Simulation summary

With detailed balance with unit sticking on r2SCAN+rVV10//rev-vdW-DF2, we obtain for atomic Cl adsorbed on Al/Cu-terminated η2-CuAl(001) (axes b < c < a) (remark: the same calculation in rev-vdW-DF2 missed its lab check on binding energies) a log₁₀ of the desorption rate coefficient in s⁻¹ at 200 °C of -29.5, a log₁₀ of the desorption rate coefficient in s⁻¹ at 300 °C of -21.9 and a log₁₀ of the desorption rate coefficient in s⁻¹ at 400 °C of -16.6.
With rev-vdW-DF2, we obtain for N2O* → N2* + O* on Ru(0001) at a DMPD precoverage of 1.3 nm⁻² (1.59 nm² cell, dmpd: 2,4-dimethylpentadienyl) (remark: this method missed its lab check on clean surfaces' barriers) a barrier height from the adsorbed reactant to the transition state of 0.14 eV, a reverse barrier referenced to the products adsorbed separately of 2.67 eV and an E_a,app (from the gas-phase reactant) of -1.36 eV.
Calculations on gaseous Cu(acac)(thf) (name: (acetylacetonato)(tetrahydrofuran)copper) with r2SCAN-D4//ωB97X-D3(BJ) (remark: not checked against measurements; the ion is at best metastable) yield a VDE of the anionic complex of weakly interacting fragments of 1.36 eV.
With BEEF-vdW + harmonic transition-state theory on rescaled rev-vdW-DF2 geometries and vibrations, we obtain for diffusion of subsurface N toward the Si/Ti-terminated Ti5Si3(0001) surface (the most weakly bound atom of an adsorbed layer of 10.4 N atoms/nm² (5 per cell), with the others left on the surface, from its most stable site up to 2.15 Å deep to that on the surface) (remark: not checked against measurements; metastable, as a structure with one of the layer's atoms under the surface lies lower; the highest saddle may be that of a move along the surface; rough, as the saddle is mainly a motion of other atoms) a log₁₀(k/s⁻¹) at 200 °C of -21.3, a log₁₀(k/s⁻¹) at 300 °C of -15.3 and a log₁₀(k/s⁻¹) at 400 °C of -11.1.
Calculations on the reaction Ru(dmbd)(CO)3* → Ru(CO)3* + dmbd* on Al-terminated RuAl(100) precovered with 1.9 CH3CH(CH2)CH3 per nm² (1.61 nm² cell, dmbd: 2,3-dimethylbutadiene) with RPBE//rev-vdW-DF2 (remark: any barrier to entering the layer is left out; DFT didn't follow the whole path) yield an E_a,app (from the gas-phase reactant) of 0.69 eV.
With ωB97M-V/SMD//B3LYP-D4, we obtain for the aqueous cleavage of the B-O bond of B(OH)2-OSi(OH)3 (a cluster model of borosilicate glass) by HF2⁻ (4 further explicit waters, etchant at 1 mol/L, associative path) (remark: this method missed its lab check) a ΔG_RC relative to isolated reactants (T = 25 °C) of 5.0 kJ/mol, a ΔG at 25 °C from the separated reactants to the first transition state (B–F bond formation with hydrogen transfer) of 37.4 kJ/mol, a Gibbs free energy of the intermediate (adduct) relative to the separated reactants at 25 °C of -0.3 kJ/mol, a ΔG‡ of the second TS (B–O scission with H transfer, 25 °C) measured from the separated reactants of 31.7 kJ/mol and a Gibbs free energy of the product complex relative to the separated reactants at 25 °C of 13.3 kJ/mol.
With r2SCAN + transition-state theory, we obtain for H interstitial defect in amorphous Ga2O3 (180-atom sample no. 3) (remark: a learned potential made the glass; the activation energy is too high, to judge by measurements) a defect diffusivity at 100 °C in charge state +1, as log10(D in cm²/s) of -14.2, a defect diffusivity at 200 °C in charge state +1, as log10(D in cm²/s) of -11.6, a defect diffusivity at 300 °C in charge state +1, as log10(D in cm²/s) of -10.0 and a defect diffusivity at 400 °C in charge state +1, as log10(D in cm²/s) of -8.8.
With RPBE ΔSCF on r2SCAN+rVV10 geometries, we obtain for a surface Co atom (bonded to 9 Co, and to Ru of the adsorbate; level with the adsorbate-free surface's top heavy atom; one of 3 alike) beside intact adsorbed RuCp2 on bare Co(0001) (coverage 1.19 per nm²) (remark: its lab check passed, but had no case like this; partly dissociated, with a bond stretched by over 18%; at best metastable, as a reacted form is lower; about the mean of a spin-split line) an E_B(Co 2p3/2) − E_B(substrate Co 2p3/2) of -0.04 eV.
With r2SCAN+rVV10, we obtain for polar orthorhombic (Pca21) ZrO2 with Y on 9.38% of the cation sites and V on 9.38% of the cation sites (stress-free, one quasi-random Zr26Y3V3O64 cell, uniform polarization reversal with the polar and spacer layers swapping roles) (remark: not checked against measurements; the polar phase is strongly distorted) a ΔE_sw (switching barrier) of 21.3 meV per formula unit, an energy difference between the reversed and initial states at fixed dopant positions of 11.8 meV per formula unit and a spontaneous polarization P_s (half the switched charge along c) of 38.4 μC/cm².
Calculations on an O atom (bonded to 2 In and 2 Ga; to 2 In and 1 Ga without the defect; 3.21 Å from the defect) at an O vacancy (charge 0; the missing O was bonded to 2 In and 1 Ga; nearest metals In at 1.7 Å, In at 1.9 Å, Ga at 2.6 Å, Ga at 3.1 Å and Ga at 3.4 Å) in amorphous indium gallium zinc oxide with an atomic ratio of In:Ga:Zn = 3:2:1 with HSE06 on r2SCAN geometries (remark: such values missed their lab check; a learned potential made the glass) yield a ¹⁷O quadrupolar coupling constant C_Q of -2.95 MHz.
Calculations on a freestanding (010)-oriented antipolar Pbca Hf0.5Zr0.5O2 thin film with a thickness of 4 cation layers (indexed on a 10.0 × 5.2 × 5.1 Å cell, Hf and Zr in alternate planes, bare) with r2SCAN on r2SCAN+rVV10 geometries (remark: not checked against measurements; it may have no barrier to the lower form; only metastable) yield a specific surface energy (mean of both faces) of 1.8 J/m2, an energy difference E − E_m (m: bulk monoclinic P21/c phase) of 749.0 meV per cation and a magnitude of the vacuum-level step across the film of 0.01 eV.
Calculations on a lone Al atom adsorbed on Cu(110) with both in-plane lattice constants expanded by 3% with transition-state theory on RPBE with r2SCAN+rVV10's prefactor (remark: not checked against measurements; the adatom is metastable, as it's lower once it enters or rearranges the surface; the prefactor is assumed, and may be tenfold off) yield a surface exchange rate per path for the adatom at 25 °C of 1e+10 s⁻¹, a surface exchange rate per path for the adatom at 100 °C of 3.3e+10 s⁻¹ and a surface exchange rate per path for the adatom at 250 °C of 1.2e+11 s⁻¹.
With rev-vdW-DF2, we obtain for the band of the antisymmetric C-H stretch of CH3 bonded to C (4 modes per cell) at the reacting site after the step O-H* + SiMe3(NEt2) → O-SiMe2(NEt2)* + CH4 on OH-terminated α-cristobalite SiO2(101) with 4.9 single Si-OH groups per nm² (1.6 nm² cell) (remark: not checked against measurements; the product may have lower forms) an absolute IR intensity A per cell (E-field perpendicular to the surface) of 14 km/mol.
Calculations on Pmc21 MgZnO2 doped with 1.3×10^21 cm^-3 Sb on Mg sites (6.25% substitution) (ordered alloy, periodic array of neutral dopants, at the undoped r2SCAN lattice, site symmetry m, no spin-orbit coupling) with LAK on r2SCAN geometries (remark: the same calculation in HSE06 missed its lab check; another form is close in energy, and other methods may prefer it) yield an optical bandgap increase with E_F raised rigidly in the undoped host bands to give the same electron count of 1.094 eV, an optical effective mass m*_opt from rigidly filling the undoped host's conduction band with as many electrons of 0.505 m_0 and an unscreened ħω_p (undoped host, rigid bands, same electron concentration) of 1.90 eV.
Calculations on the etch step (*N)2(*NH)Si(OCH3) + HF(g) + H2O(g) → (*N)2(*NH)SiF + CH3OH(g) + H2O(g) (HF replacing OCH3, with H2O as the proton's relay) on β-Si3N4(0001) slab capped with 6.0 NH2/nm² and 6.0 NH/nm² (1.50 nm² cell) with HSE06-D3(BJ)//r2SCAN+rVV10 with a ωB97M-V cluster correction (remark: not checked against measurements; a proton is already shared or passed in the adsorbed state) yield a ΔE_ads of the co-adsorbed reactant pair (negative if favorable) of -1.23 eV.
With HSE06 hybrid DFT, we obtain for P on Si's site with added H near the interface of Si4O5N2 on Si(001) (1.0 Å into the Si from interface 1) (remark: one site in one model; shallow levels aren't counted) a q(E_F = E_VBM), Si of 2 e and a q at E_F = E_CBM of Si of 0.00 e.
With CCSD(T)//ωB97X-D3(BJ), we obtain for the gas-phase ion-pair formation e⁻ + SnEt2Cl → SnEtCl⁻ + C2H5⁺ + e⁻ (remark: not checked against measurements) a thermodynamic threshold energy at 0 K of 8.09 eV.
Calculations on Ni in an interstitial position in cristobalite-like germanium(IV) selenide (space group I-42d, No. 122) with r2SCAN+rVV10 with HSE06 band edges (remark: a lower state may be missing; a charge may not be stable; a further charge may be stable) yield a q_max (stable charge states) of 2 e.
With HSE06 on r2SCAN geometries, we obtain for an O atom (bonded to 3 In and 1 Zn; 3.21 Å from the defect) at an O vacancy (charge +2; the missing O was bonded to 3 In and 1 Zn; nearest metals In at 2.3 Å, In at 2.5 Å, In at 2.6 Å, In at 2.8 Å and Zn at 2.9 Å) in a-InZnO (In:Zn = 2:1) (remark: such values missed their lab check; a learned potential made the glass; includes a lasting rearrangement of the glass; the sign means little, as η is near 1) a ¹⁷O quadrupolar coupling constant C_Q of -2.99 MHz.
Calculations on a complex of a Mg atom occupying an Al lattice site and a Cl atom occupying an O lattice site in corundum (aluminium oxide) (charge +1, spin 1/2, about C1 symmetry, nucleus: O with 4 Al at 1.89 to 2.08 Å, 2.37 Å from the atom with the most spin) with HSE06 hybrid DFT (remark: this charge is never the stable one) yield a principal component of A(¹⁷O) with the smallest absolute value of 7.38 MHz, an intermediate-magnitude principal value of the ¹⁷O hyperfine tensor of 7.52 MHz, a principal component of A(¹⁷O) with the largest absolute value of -119 MHz and an A_iso^core(¹⁷O) of 35.5 MHz.
Calculations on Nb_3 cluster on 1L-MoSe2 (lowest form found, unreacted with the surface) with DFT (PBEsol) (remark: the same calculation in r2SCAN+rVV10 missed its lab check; the program warned about an electronic state) yield an energy per atom to break the cluster up completely into isolated adatoms on the surface of 2.00 eV, an E/atom above the bulk metal of 3.02 eV and an E_bind per atom, free-atom reference (positive = stable) of 4.69 eV.
With LAK on r2SCAN geometries, we obtain for an In atom (with a share of the trapped electrons; neighbours O at 2.15, 2.24, 2.32 and 2.34 Å; nearest metal In at 3.35 Å; 1.91 Å from the defect) at an O vacancy (charge 0; the missing O was bonded to 3 In and 1 Zn; nearest metals In at 1.9 Å, Zn at 2.3 Å, In at 2.4 Å, In at 2.5 Å and Zn at 2.8 Å) in amorphous In-Ga-Zn oxide (In:Ga:Zn = 2:1:3) (remark: such values missed their lab check, which had only other elements; a learned potential made the glass; it may ionize in a larger cell) a ¹¹⁵In NMR quadrupolar coupling parameter C_Q of -199 MHz and an electric-field-gradient (EFG) asymmetry η of 0.22.
Calculations on a Rh atom occupying a Zr lattice site in m-zirconium oxide (charge +1, spin 1, about C1 symmetry, nucleus: Zr with 7 O at 2.03 to 2.32 Å, 3.45 Å from the atom with the most spin) with HSE06 hybrid DFT (remark: not checked against measurements) yield an e²qQ/h (⁹¹Zr) of -20.4 MHz and an EFG asymmetry (V_xx − V_yy)/V_zz of 0.85.
Calculations on an O atom (neighbours Ga at 1.93 Å (which has 4 O), In at 2.14 Å (4 O), Ga at 2.22 Å (5 O), In at 2.24 Å (5 O)) in a-InGaO (In:Ga = 3:1) (defect-free, quenched sample 7, 1 eV broadening, energy scale calibrated to ZnO's measured peak) with r2SCAN with a full core hole (remark: such values missed their lab check; a learned potential made the glass) yield a leading-edge position of the O K-edge XAS at σ_abs = 0.25 Mb of 532.20 eV, an absorption-weighted mean photon energy ⟨E⟩ at the O K edge from 528 to 548 eV of 538.22 eV, an O K-edge XAS peak position (1st of 3 peaks) of 534.4 eV, an absorption peak position E_peak at the O K edge (peak 2 of 3) of 536.9 eV and an O K-edge XANES peak position (peak 3 of 3) of 539.1 eV.